DFT results

crystal  symmetry  system  functional  result
BaCoO3  Cmcm  (100) surface, 8.5 Å film  HSE06  largest single-site spin moment (m_max) 2.199 μ_B
HfZn₃Zr₂  P4/mmm  -  vdW-DF-C09  density of states within about 0.2 eV of the Fermi energy 0.257 states/eV per atom
ilmenite-type O₃SnZn  R3̄  Re replacing Zn, 1 in 8  r2SCAN  lattice parameter along the a axis 5.341 Å; c-axis lattice parameter 14.16 Å; ⟨d⟩ from the doped site to its 6 NNs 2.043 Å; relative variation of the volume per atom 2.339 %
Ni₂ScSi  P6₃/mmc  -  HSE06  density of states within about 0.4 eV of the Fermi energy 0.364 states/eV per atom
HP-clinoenstatite MgO₃Si  -  Bi replacing Si, 1 in 8  r2SCAN  net magnetic moment of the simulation cell (spin only) 1 μ_B; largest single-site spin moment (m_max) 0.268 μ_B
AgLaSeTe  R3̄m  (112̄0) slab, 4.7 Å film  HSE06  specific surface energy 0.34 J m⁻²
AgGaZn  I4mm  Al replacing Zn, 1 in 9  HSE06  density of states within about 0.4 eV of the Fermi energy 0.213 states/eV per atom
C₆NbTi₅  P2/m  neutral missing C atom (site 1 of 4), 24-atom cell  r²SCAN+SOC  density of states within about 0.4 eV of the Fermi energy 0.263 states/eV per atom
C₂PSbTi₄  P6̄m2  (112̄0) slab, 7.9 Å film  PBEsol  E_vac − EF 4.08 eV
BCoNSc  P4/nmm  (1 0 0) slab, 9.9 Å film  HSE06  E_vac − EF 3.83 eV
Cu₂I₃  Cc  (0 1 0) slab, 18.4 Å film  SevenNet-0 (machine-learned potential)  specific surface energy 0.07 J m⁻²
MgPd₅Zn₂  I4/mmm  (1 0 0) slab, 6.1 Å film  PBEsol  specific surface energy 1.64 J m⁻²
Rh₂YZn₂  P4/mbm  (1 0 0) slab, 10.8 Å film  HSE12  E_vac − EF 4.33 eV
C₇Hf₂Ta₃V₂  R3m  P replacing C (site 3 of 7), 4.76% P  PBEsol  density of states within about 0.4 eV of the Fermi energy 0.326 states/eV per atom
Pt₃S₂Se₃Te  Cm  two-dimensional crystal, 3 layers  r²SCAN+D3(BJ)  mean nearest-neighbor separation 2.469 Å; thickness t measured between outermost atomic centres 13.59 Å; mean interlayer distance 5.388 Å
Ta3Ti2C5  R-3m  Nb substituting for Ti, 25% Nb  r²SCAN+SOC  density of states within about 0.4 eV of the Fermi energy 0.289 states/eV per atom